Relaxed structures from a DFT study of Te on P's site at the P core of the Lomer edge dislocation in GaP (F-43m)

They can include metastable forms and reference structures, such as a clean host or a free molecule. Learned potentials proposed many of the starting structures, and made any amorphous part.

The defect in the dipole's cell (Ga280P279Te, charge -1), relaxed in r2SCAN:
560
Lattice="19.1433 -19.3605 -1.9294 19.1434 19.3605 1.9258 0 0 15.4207" pbc="T T T"
Ga 19.173 -17.302 0
P 17.375 -15.861 0.001
P 21.188 -15.922 -0.001
Ga 19.66 -11.769 0.001
Ga 23.489 -11.813 0.003
Ga 15.906 -11.674 0.002
Ga 12.145 -11.513 0.003
P 25.485 -10.471 0.007
P 21.593 -10.389 0.001
P 10.207 -10.258 0.003
P 14.075 -10.265 0.002
P 17.818 -10.341 0.002
Ga 8.296 -6.418 0.002
Ga 12.119 -6.418 0.002
Ga 15.87 -6.313 0.001
Ga 19.591 -6.223 0
Ga 23.448 -6.211 -0.001
Ga 27.374 -6.122 0
Ga 31.328 -6.122 0
P 10.207 -5.163 0.002
P 6.461 -5.027 0.002
P 13.954 -5.027 0.002
P 17.654 -4.842 0
P 21.465 -4.828 -0.001
P 25.349 -4.771 0.002
P 33.352 -4.772 0.002
P 29.351 -4.648 0.012
Ga 8.997 -1.192 0.002
Ga 11.418 -1.192 0.002
Ga 5.327 -0.792 0.002
Ga 15.087 -0.792 0.001
Ga 1.473 -0.715 0.002
Ga 18.942 -0.715 0.001
Ga 22.827 -0.671 -0.001
Ga 35.874 -0.671 -0.002
Ga 26.76 -0.565 0.011
Ga 31.942 -0.565 0.01
P 18.796 -18.646 1.928
Ga 21.399 -14.556 1.926
Ga 17.593 -14.499 1.925
P 23.405 -13.209 1.927
P 19.55 -13.135 1.926
P 15.835 -12.999 1.929
Ga 10.207 -8.969 1.93
Ga 14.067 -8.972 1.929
Ga 17.823 -9 1.928
Ga 21.6 -8.998 1.928
Ga 25.486 -9.025 1.926
Ga 29.351 -9.031 1.926
P 8.273 -7.708 1.93
P 12.141 -7.708 1.929
P 15.946 -7.629 1.929
P 19.688 -7.593 1.928
P 23.529 -7.614 1.927
P 27.417 -7.562 1.927
Ga 10.207 -3.884 1.929
Ga 6.577 -3.719 1.929
Ga 13.837 -3.719 1.929
Ga 17.463 -3.485 1.928
Ga 21.285 -3.453 1.929
Ga 25.224 -3.373 1.934
Ga 33.478 -3.374 1.933
Ga 29.351 -3.232 1.944
P 8.451 -2.431 1.929
P 11.963 -2.431 1.929
P 4.92 -2.13 1.929
P 15.494 -2.13 1.928
P 19.281 -2.066 1.928
P 23.141 -2.032 1.929
P 35.561 -2.032 1.928
P 27.145 -1.924 1.932
P 31.556 -1.924 1.932
Ga 7.861 1.83 1.929
Ga 12.553 1.83 1.928
Ga 3.889 2.011 1.929
Ga 16.526 2.011 1.928
Ga 20.386 2.058 1.928
Ga 24.163 2.124 1.932
Ga 34.539 2.125 1.931
Ga 27.702 2.565 1.935
Ga 31 2.565 1.935
P 10.207 2.981 1.928
P 5.992 3.327 1.928
P 14.422 3.327 1.928
P 18.371 3.438 1.928
P 22.183 3.499 1.928
P 25.759 3.766 1.929
P 32.943 3.767 1.929
P 29.351 4.114 1.932
Ga 8.269 7.411 1.929
Ga 12.146 7.411 1.929
Ga 16.069 7.547 1.931
Ga 19.899 7.591 1.929
Ga 23.652 7.686 1.929
Ga 27.414 7.848 1.929
P 10.207 8.877 1.93
P 14.073 8.889 1.936
P 17.965 8.97 1.93
P 21.74 9.02 1.929
P 25.483 9.095 1.929
Ga 23.688 13.047 1.928
Ga 16.111 13.149 1.928
Ga 19.967 13.137 1.928
P 18.093 14.532 1.928
P 21.903 14.518 1.928
P 25.489 -10.465 3.848
Ga 19.182 -17.299 3.854
P 17.388 -15.852 3.85
P 21.193 -15.92 3.854
Ga 19.66 -11.77 3.854
Ga 23.493 -11.809 3.85
Ga 15.908 -11.675 3.856
Ga 12.146 -11.513 3.858
P 21.595 -10.389 3.854
P 10.207 -10.259 3.857
P 14.076 -10.265 3.856
P 17.819 -10.34 3.855
Ga 8.296 -6.418 3.857
Ga 12.119 -6.418 3.857
Ga 15.871 -6.313 3.856
Ga 19.592 -6.223 3.856
Ga 23.452 -6.209 3.856
Ga 27.387 -6.121 3.858
Ga 31.315 -6.121 3.858
P 10.207 -5.163 3.857
P 6.46 -5.027 3.857
P 13.954 -5.027 3.856
P 17.654 -4.843 3.856
P 21.465 -4.829 3.857
P 25.352 -4.773 3.858
P 33.35 -4.773 3.858
P 29.351 -4.644 3.863
Ga 8.997 -1.192 3.856
Ga 11.418 -1.193 3.856
Ga 5.328 -0.792 3.857
Ga 15.086 -0.792 3.856
Ga 1.474 -0.715 3.858
Ga 18.94 -0.715 3.856
Ga 22.825 -0.669 3.859
Ga 35.877 -0.669 3.858
Ga 26.761 -0.584 3.869
Ga 31.94 -0.584 3.868
P 7.429 0.513 3.856
P 12.985 0.513 3.856
P 3.525 0.665 3.857
P 16.889 0.666 3.855
P 20.762 0.714 3.856
P 24.639 0.797 3.857
P 34.063 0.798 3.855
P 28.229 1.282 3.861
P 30.473 1.282 3.861
Ga 10.207 4.448 3.855
Ga 6.154 4.712 3.855
Ga 14.261 4.711 3.855
Ga 18.16 4.804 3.855
Ga 21.965 4.86 3.853
Ga 25.661 5.086 3.858
Ga 33.04 5.086 3.857
Ga 29.351 5.358 3.86
P 8.249 5.965 3.855
P 12.166 5.965 3.855
P 16.153 6.151 3.856
P 20.008 6.225 3.854
P 23.723 6.361 3.855
P 27.419 6.567 3.856
P 31.283 6.567 3.856
Ga 14.073 10.335 3.855
Ga 17.958 10.361 3.856
Ga 21.735 10.361 3.855
Ga 25.491 10.388 3.856
P 16.029 11.746 3.857
P 23.612 11.732 3.855
P 12.141 11.798 3.856
P 19.869 11.767 3.856
Ga 18.273 15.907 3.857
Ga 22.094 15.875 3.856
P 20.277 17.295 3.856
P 18.815 -18.64 5.782
Ga 21.402 -14.554 5.781
Ga 17.594 -14.5 5.782
P 23.408 -13.206 5.778
P 19.551 -13.135 5.782
P 15.836 -12.999 5.784
Ga 10.207 -8.97 5.785
Ga 14.067 -8.973 5.784
Ga 17.822 -9.001 5.783
Ga 21.599 -8.998 5.782
Ga 25.483 -9.031 5.771
Ga 29.351 -9.029 5.776
P 8.274 -7.709 5.785
P 12.14 -7.709 5.784
P 15.945 -7.63 5.783
P 19.686 -7.594 5.782
P 23.528 -7.616 5.782
P 27.405 -7.58 5.772
Ga 10.207 -3.884 5.784
Ga 6.579 -3.719 5.784
Ga 13.835 -3.72 5.784
Ga 17.459 -3.485 5.784
Ga 21.276 -3.452 5.786
Ga 25.212 -3.37 5.788
Ga 33.49 -3.37 5.787
Ga 29.351 -3.225 5.835
P 8.452 -2.431 5.784
P 11.962 -2.431 5.784
P 4.924 -2.13 5.785
P 15.49 -2.129 5.784
P 19.273 -2.064 5.784
P 23.126 -2.031 5.787
P 35.575 -2.03 5.786
P 27.113 -1.918 5.795
P 31.588 -1.917 5.795
Ga 7.864 1.831 5.783
Ga 12.55 1.831 5.782
Ga 3.895 2.013 5.783
Ga 16.52 2.013 5.782
Ga 20.377 2.061 5.781
Ga 24.144 2.14 5.774
Ga 34.559 2.141 5.773
Ga 27.702 2.559 5.796
Ga 31 2.559 5.796
P 10.207 2.982 5.782
P 5.996 3.329 5.783
P 14.418 3.328 5.783
P 18.365 3.44 5.782
P 22.171 3.507 5.778
P 25.758 3.764 5.782
P 32.944 3.764 5.782
P 29.351 4.11 5.784
Ga 8.27 7.415 5.78
Ga 12.145 7.415 5.78
Ga 16.065 7.551 5.779
Ga 19.898 7.59 5.782
Ga 23.65 7.685 5.783
Ga 27.412 7.847 5.784
P 10.207 8.879 5.78
P 14.069 8.895 5.777
P 17.963 8.971 5.783
P 21.739 9.02 5.782
P 25.482 9.095 5.783
Ga 23.687 13.047 5.783
Ga 19.966 13.137 5.784
Ga 16.106 13.151 5.785
P 18.092 14.532 5.785
P 21.903 14.517 5.783
Ga 19.184 -17.297 7.711
P 17.388 -15.853 7.712
P 21.196 -15.918 7.71
Ga 19.66 -11.77 7.71
Ga 23.491 -11.811 7.705
Ga 15.907 -11.676 7.711
Ga 12.146 -11.515 7.712
P 25.484 -10.47 7.698
P 21.593 -10.389 7.709
P 10.207 -10.261 7.712
P 14.076 -10.266 7.712
P 17.818 -10.341 7.711
Ga 8.296 -6.419 7.712
Ga 12.118 -6.419 7.712
Ga 15.868 -6.315 7.711
Ga 19.588 -6.225 7.709
Ga 23.455 -6.204 7.709
Ga 27.407 -6.126 7.692
Ga 31.295 -6.127 7.691
P 10.207 -5.164 7.712
P 6.462 -5.028 7.712
P 13.952 -5.028 7.711
P 17.651 -4.843 7.711
P 21.46 -4.83 7.711
P 25.351 -4.773 7.715
P 33.351 -4.773 7.715
P 29.351 -4.713 7.715
Ga 8.998 -1.193 7.711
Ga 11.417 -1.193 7.711
Ga 5.335 -0.791 7.711
Ga 15.079 -0.791 7.71
Ga 1.489 -0.711 7.711
Ga 18.925 -0.712 7.709
Ga 22.795 -0.663 7.709
Ga 35.907 -0.663 7.708
Ga 26.672 -0.547 7.722
Ga 32.031 -0.545 7.721
P 7.433 0.515 7.711
P 12.981 0.515 7.711
P 3.535 0.668 7.712
P 16.879 0.668 7.71
P 20.743 0.72 7.71
P 24.59 0.825 7.698
P 34.113 0.826 7.697
P 28.225 1.266 7.712
P 30.478 1.267 7.712
Ga 10.207 4.451 7.709
Ga 6.156 4.714 7.71
Ga 14.259 4.713 7.709
Ga 18.157 4.807 7.709
Ga 21.964 4.86 7.71
Ga 25.659 5.083 7.711
Ga 33.043 5.084 7.71
Ga 29.351 5.357 7.711
P 8.249 5.968 7.709
P 12.165 5.968 7.709
P 16.15 6.154 7.707
P 20.007 6.225 7.71
P 23.722 6.361 7.71
P 27.418 6.565 7.711
P 31.284 6.565 7.71
Ga 14.075 10.329 7.7
Ga 17.959 10.362 7.71
Ga 21.736 10.36 7.71
Ga 25.491 10.387 7.711
P 16.03 11.744 7.711
P 23.613 11.731 7.71
P 12.153 11.781 7.701
P 19.872 11.766 7.71
Ga 18.282 15.908 7.714
Ga 22.099 15.875 7.711
P 20.285 17.296 7.712
Ga 29.352 -2.291 8.572
P 18.809 -18.642 9.639
Ga 21.402 -14.553 9.638
Ga 17.594 -14.499 9.641
P 23.408 -13.204 9.636
P 19.551 -13.135 9.639
P 15.836 -12.999 9.639
Ga 10.207 -8.97 9.639
Ga 14.066 -8.974 9.639
Ga 17.82 -9.001 9.638
Ga 21.596 -8.999 9.636
Ga 25.471 -9.046 9.626
P 8.274 -7.709 9.64
P 12.14 -7.709 9.639
P 15.943 -7.63 9.639
P 19.683 -7.594 9.638
P 23.523 -7.617 9.635
P 27.393 -7.6 9.614
Ga 10.207 -3.884 9.639
Ga 6.584 -3.72 9.639
Ga 13.831 -3.72 9.639
Ga 17.444 -3.485 9.638
Ga 21.242 -3.45 9.635
Ga 25.157 -3.349 9.633
Ga 33.545 -3.35 9.633
P 8.454 -2.43 9.639
P 11.96 -2.431 9.639
P 4.933 -2.128 9.639
P 15.482 -2.128 9.638
P 19.251 -2.061 9.638
P 23.079 -2.028 9.634
P 35.623 -2.028 9.633
P 26.981 -1.864 9.643
P 31.722 -1.863 9.642
Ga 7.865 1.832 9.639
Ga 12.55 1.832 9.638
Ga 3.896 2.015 9.64
Ga 16.519 2.014 9.638
Ga 20.374 2.063 9.639
Ga 24.145 2.138 9.639
Ga 34.558 2.139 9.638
Ga 27.704 2.559 9.631
Ga 30.998 2.559 9.632
P 10.207 2.985 9.638
P 5.997 3.331 9.638
P 14.417 3.33 9.638
P 18.362 3.443 9.638
P 22.171 3.507 9.639
P 25.759 3.763 9.638
P 32.943 3.763 9.638
P 29.351 4.112 9.637
Ga 8.27 7.415 9.636
Ga 12.145 7.415 9.636
Ga 16.067 7.549 9.634
Ga 19.899 7.59 9.638
Ga 23.651 7.684 9.638
Ga 27.413 7.846 9.638
P 10.207 8.88 9.635
P 14.074 8.891 9.627
P 17.965 8.97 9.637
P 21.74 9.02 9.638
P 25.482 9.094 9.638
Ga 23.69 13.046 9.638
Ga 19.969 13.136 9.638
Ga 16.103 13.156 9.638
P 18.098 14.53 9.64
P 21.907 14.517 9.639
Te 29.351 -4.563 11.382
P 12.165 11.76 11.543
Ga 19.18 -17.299 11.567
P 17.386 -15.852 11.573
P 21.193 -15.919 11.566
Ga 19.659 -11.77 11.567
Ga 23.491 -11.811 11.566
Ga 15.907 -11.675 11.567
Ga 12.145 -11.514 11.567
P 25.486 -10.467 11.565
P 21.593 -10.389 11.565
P 10.207 -10.26 11.568
P 14.075 -10.266 11.567
P 17.818 -10.341 11.567
Ga 8.297 -6.419 11.568
Ga 12.117 -6.419 11.567
Ga 15.864 -6.315 11.567
Ga 19.577 -6.226 11.566
Ga 23.419 -6.214 11.565
Ga 27.241 -6.236 11.567
Ga 31.461 -6.237 11.567
P 10.207 -5.163 11.567
P 6.464 -5.027 11.567
P 13.95 -5.027 11.567
P 17.644 -4.842 11.566
P 21.443 -4.828 11.563
P 25.306 -4.777 11.559
P 33.395 -4.778 11.559
Ga 8.998 -1.192 11.567
Ga 11.417 -1.192 11.568
Ga 5.334 -0.791 11.568
Ga 15.081 -0.791 11.566
Ga 1.486 -0.711 11.569
Ga 18.929 -0.711 11.567
Ga 22.808 -0.664 11.562
Ga 35.894 -0.663 11.561
Ga 26.7 -0.55 11.551
Ga 32.002 -0.549 11.551
P 7.432 0.515 11.567
P 12.982 0.515 11.566
P 3.533 0.668 11.568
P 16.881 0.668 11.566
P 20.749 0.718 11.567
P 24.604 0.823 11.58
P 34.099 0.824 11.578
P 28.226 1.278 11.563
P 30.475 1.278 11.563
Ga 10.207 4.452 11.566
Ga 6.155 4.714 11.566
Ga 14.26 4.714 11.566
Ga 18.157 4.807 11.566
Ga 21.964 4.86 11.568
Ga 25.66 5.083 11.565
Ga 33.042 5.084 11.565
Ga 29.351 5.356 11.564
P 8.248 5.968 11.565
P 12.166 5.968 11.565
P 16.15 6.156 11.565
P 20.007 6.225 11.567
P 23.722 6.361 11.566
P 27.418 6.565 11.566
P 31.283 6.565 11.566
Ga 10.208 10.318 11.57
Ga 14.088 10.314 11.555
Ga 17.963 10.361 11.565
Ga 21.738 10.359 11.565
Ga 25.492 10.387 11.566
P 16.035 11.743 11.564
P 23.615 11.731 11.566
P 19.874 11.766 11.566
Ga 18.316 15.91 11.563
Ga 22.113 15.875 11.565
P 20.306 17.3 11.566
P 18.794 -18.647 13.493
Ga 21.399 -14.554 13.494
Ga 17.593 -14.499 13.498
P 23.407 -13.206 13.494
P 19.55 -13.134 13.495
P 15.835 -12.998 13.496
Ga 10.207 -8.97 13.495
Ga 14.066 -8.973 13.495
Ga 17.82 -9.002 13.495
Ga 21.594 -9.002 13.494
Ga 25.468 -9.048 13.503
P 8.274 -7.708 13.495
P 12.14 -7.708 13.495
P 15.943 -7.63 13.495
P 19.683 -7.595 13.494
P 23.521 -7.619 13.494
P 27.396 -7.597 13.514
Ga 10.207 -3.884 13.495
Ga 6.579 -3.719 13.495
Ga 13.836 -3.719 13.495
Ga 17.46 -3.485 13.493
Ga 21.28 -3.452 13.491
Ga 25.221 -3.378 13.492
Ga 33.481 -3.378 13.492
P 8.452 -2.43 13.495
P 11.962 -2.431 13.495
P 4.923 -2.13 13.495
P 15.492 -2.129 13.493
P 19.277 -2.064 13.493
P 23.137 -2.031 13.489
P 35.564 -2.031 13.488
P 27.123 -1.895 13.498
P 31.579 -1.895 13.497
Ga 7.863 1.831 13.495
Ga 12.551 1.831 13.494
Ga 3.893 2.014 13.496
Ga 16.521 2.014 13.494
Ga 20.379 2.061 13.495
Ga 24.146 2.139 13.501
Ga 34.556 2.139 13.5
Ga 27.702 2.563 13.485
Ga 31 2.563 13.485
P 10.207 2.984 13.494
P 5.995 3.33 13.494
P 14.419 3.33 13.494
P 18.366 3.441 13.494
P 22.173 3.507 13.5
P 25.758 3.766 13.495
P 32.944 3.766 13.495
P 29.351 4.114 13.494
Ga 8.266 7.411 13.495
Ga 12.149 7.411 13.494
Ga 16.068 7.549 13.495
Ga 19.899 7.59 13.494
Ga 23.652 7.685 13.494
Ga 27.413 7.846 13.493
P 10.207 8.871 13.493
P 14.073 8.893 13.494
P 17.965 8.971 13.494
P 21.74 9.02 13.494
P 25.483 9.094 13.494
Ga 23.694 13.045 13.494
Ga 16.139 13.146 13.494
Ga 19.98 13.134 13.494
P 18.115 14.533 13.491
P 21.913 14.518 13.493
Ga 29.351 -3.112 13.597
P 7.428 0.513 15.422
P 12.986 0.514 15.421
P 3.524 0.665 15.423
P 16.89 0.666 15.421
P 20.764 0.713 15.42
P 24.639 0.798 15.425
P 34.063 0.799 15.423
P 28.23 1.292 15.422
P 30.472 1.292 15.423
Ga 10.207 4.449 15.422
Ga 6.153 4.712 15.423
Ga 14.262 4.712 15.422
Ga 18.159 4.806 15.422
Ga 21.965 4.861 15.426
Ga 25.662 5.086 15.422
Ga 33.04 5.087 15.422
Ga 29.351 5.357 15.422
P 8.248 5.966 15.422
P 12.167 5.966 15.422
P 16.152 6.154 15.423
P 20.008 6.226 15.423
P 23.723 6.362 15.422
P 27.42 6.567 15.422
P 31.282 6.567 15.422
Ga 10.207 10.313 15.418
Ga 14.09 10.312 15.432
Ga 17.965 10.358 15.423
Ga 21.739 10.359 15.422
Ga 25.492 10.387 15.421
P 16.037 11.741 15.423
P 23.615 11.731 15.421
P 12.162 11.763 15.444
P 19.874 11.766 15.422
Ga 18.278 15.908 15.42
Ga 22.097 15.876 15.421
P 20.281 17.296 15.421
